* InPt2Gd [P63/mmc]: PBEsol density of states within about 0.2 eV of the Fermi level 0.526 states/eV per atom, spin polarisation near the Fermi level -1.50 %, largest spin moment on one atom 7.005 μB
* MoW4Ta [P-3m1], neutral Ta-on-W antisite defect (next to 3 Mo and 5 W), supercell size: 36 atoms: PBEsol density of states within about 0.4 eV of the Fermi level 0.439 states/eV per atom
* ordered Ga0.75Al0.25As [R3m], Pb-for-Al substitution (site 2 of 2), 1/6 substitution: PBEsol (remark: doubtful: it relaxed to a cell whose proportions differ from the given one's by over 8%) net spin moment of the cell 0.374 μB, largest spin moment on one atom 0.044 μB
* V2MoGe6 [C222], (001) surface, 13.2 Å film: PBEsol surface energy 1.65 J/m²
* MoNb10 [C2/m], neutral Nb vacancy (site 2 of 5), 33-atom cell, Nb-rich growth conditions: HSE06 (remark: doubtful: it includes the strain energy of another functional's geometry) formation energy 3.26 eV
* TaZrCrC3 [Imm2], (0 1 0) surface plane, 8.9 Å thick film: HSEsol (remark: doubtful: it includes the strain energy of another functional's geometry) surface energy 1.83 J/m²
* CuCa2F8 [C2/m], (1 0 0) surface plane, 8.9 Å thick film: PBEsol+D3(BJ) (remark: doubtful: it includes the strain energy of another functional's geometry) surface energy 0.70 J/m²
* IrMnTiGe [F-43m], neutral Ge-on-Ir antisite defect, 32 atoms per supercell, pure elements as reference: HSE06 (remark: doubtful: it includes the strain energy of another functional's geometry) formation energy 5.19 eV
* NiCuIn4 [P4/mmm]: r2SCAN volume 20.1 Å³ per atom
* ordered NbAs0.25P0.75 [Cm], neutral As-on-P antisite defect (site 5 of 6), 32 atoms per supercell, pure elements as reference: PBEsol formation energy 0.75 eV
* CsO [Cmce], (1 1 0) surface plane, 10.6 Å thick film: MS1 electron affinity 0.61 eV
* Tl3TiOF5 [P1], Zr substituting for Ti, 1 in 4: HSE06 calculated widest gap near the Fermi level 4.504 eV, calculated gap between filled and empty levels 4.504 eV
* Ru2BaAs2, (101) film, approximately 8 Å thick, indexed in the unit cell of the ordered structure: WC density of states within about 0.2 eV of the Fermi level 0.950 states/eV per atom
* TiSiSb [P4/nmm], (1 0 0) surface plane, 7.2 Å thick film: PBEsol work function 4.28 eV
* AlB2-type UB2, La-for-U substitution, 1/12 substitution: PBEsol+SOC density of states within about 0.4 eV of the Fermi level 1.039 states/eV per atom
* hexagonal Pd2Ge [P-62m]: r2SCAN density 10.52 g/cm³, mean distance to the nearest neighbour 2.533 Å, lattice constant a 6.708 Å, lattice constant c 3.470 Å, mean distance from Pd to its 10 nearest neighbours 2.758 Å; vs experiment: density 10.69 g/cm³ (Fe2P type, X-ray density), a = 6.712, c = 3.408 Å (Fe2P type)